* Sc3RhGa3Si2(10-10) (P-62m), 5.7 Å film: PET-OMat-S (machine-learned potential) γ_surf 1.3 J/m²